First-principles data

crystal, symmetry, case, theory, remark, result
Pb2ZrTiO6 (PZT 50/50), "R3m, no. 160", Sb_{Zr}, hybrid DFT (HSE06), this charge state isn't settled, "closest antimony–oxygen distance, charge state +1 1.95 Å; off-center displacement of Sb (charge state +1) 0.17 Å; closest antimony–oxygen distance, charge state -1 1.99 Å; off-center displacement of Sb (charge state -1) 0.28 Å"
"first transition state in the aqueous oxidation of the Si-Si bond of SiHF-Si on an edge of a ten-atom cage cut from silicon and capped with H, as on a (100) face (a cluster model of silicon) by peracetic acid", -, "3 further explicit waters, etchant at 1 mol/L, multistep oxidation; at this point: Si-O forms and H transfer", ωB97M-V/SMD//B3LYP-D4, -, Wiberg bond index (WBI) for the Si-Si bond to the departing group 0.94; central Si atomic charge (IAO) 0.77 e; IAO partial charge of the leaving silicon atom 0.00 e; forming-bond Si–O Wiberg index 0.23
dissociation of adsorbed CH3CH into adsorbed CH3C and H on Ni(111), -, -, optB88-vdW//rev-vdW-DF2, the same calculation in rev-vdW-DF2 missed its lab check, activation energy from the adsorbed reactant 0.18 eV
copper (111) substrate carrying an adsorbed layer of atomic nitrogen, -, simulation cell of 0.9 nm² in the surface plane, r2SCAN+rVV10//rev-vdW-DF2, -, "average formation energy per adsorbed species at 1.1 per square nanometre, relative to N2 in the gas phase 1.10 eV"
"Si(111) capped by a monolayer of H, one on each topmost Si", -, "etch step (*Si)GeHCl2 → *SiCl + GeHCl(g) (GeHCl leaving), lateral cell area of 1.15 nm²", RPBE//r2SCAN+rVV10, not checked against measurements, surface reaction energy before product desorption 0.81 eV
the reaction 3/2 [RhCl3]2(g) + 17/2 SiH3N(CH3)2(g) → Rh3Si4(s) + 17/2 HN(CH3)2(g) + 9/2 SiCl2(g) + 17/2 H2(g), -, -, optB88-vdW//rev-vdW-DF2, "this method missed its lab check, putting depositions too far uphill", "ZPE-uncorrected reaction energy (electronic energies only) -8.08 eV; free energy of reaction, ΔGr, at 200 °C and a partial pressure of 1 bar for each gas -14.64 eV; free energy of reaction, ΔGr, at 300 °C and a partial pressure of 1 bar for each gas -15.99 eV; free energy of reaction, ΔGr, at 400 °C and a partial pressure of 1 bar for each gas -17.34 eV"
hydrogenated amorphous SiCN with 39 atomic percent hydrogen (simulated as Si36N22C28H54), -, "reaction Si-N + CH3OH → Si-OCH3 + H-N of one molecule with one Si-N bond, one representative 1.77 Å bond, attacked Si coordinated by 1 N and 3 C, leaving N by 3 Si at 113° and 119° to that bond", r2SCAN+rVV10, not checked against measurements; the glass is a bond-switching model, ΔE(free molecule + empty glass → pre-reaction complex) -0.41 eV
gas-phase reaction Zr(NEt2)(OMe)3 → Zr(NEt2)(OMe)2 + OMe, -, -, PBE0-D3(BJ), not checked against measurements, reaction enthalpy for bond cleavage at 298 K 447.1 kJ/mol; ΔS_rxn at 298 K and 1 bar 175 J/(mol K)
amorphous In-Ga-O with In:Ga = 1:1, -, "In atom (neighbours O at 2.03, 2.06, 2.06 and 2.09 Å; nearest metal Ga at 3.25 Å; 2.54 Å from the defect) at interstitial H (charge 0; as H on metal; nearest metals In at 1.9 Å, Ga at 2.3 Å, In at 2.5 Å, Ga at 2.9 Å and In at 3.1 Å)", HSE06 on r2SCAN geometries, a learned potential made the glass; the structure isn't a minimum in HSE06; this form is never the stable one in HSE06, s-projected atomic spin population (PAW sphere) -0.004 electrons; l = 1 projected spin population in the atom's PAW augmentation sphere -0.004 electrons; net spin of d character in the atom's projector augmented-wave sphere 0.000 electrons
"GaN(0001), with OH on three in four of the top Ga atoms and H2O on the rest", -, "reaction OH* + BuSH → SBu* + H2O (BuSH = butanethiol), 1.05 nm² cell, gas at 10 Pa", transition-state theory on ωB97M-V//r2SCAN+rVV10, not checked against measurements; other bonds change too; the polar slab has an unscreened field; the slab has a lower form, "EA (Arrhenius) for volatile product desorption at 250 °C 0.39 eV; lg(k_des/s⁻¹) for gaseous product desorption, T = 250 °C 12.9"
"layered hexagonal (held flat) GaN with Sc on 41.7% of the cation sites, with the dopants filling adjacent basal planes in turn", -, "stress-free, Ga28Sc20N48 cell", r2SCAN+rVV10, -, a 3.528 Å; unit-cell parameter c 4.413 Å
Zn/Sn co-substituted wurtzite AlN with cation-site fractions of 12.5% Zn and 12.5% Sn, -, "zero pressure, one Al36Zn6Sn6N48 SQS, single-domain state", DFT (PBEsol), not checked against measurements, C11 332 GPa; C12 128 GPa; C13 103 GPa; C33 322 GPa; C44 90 GPa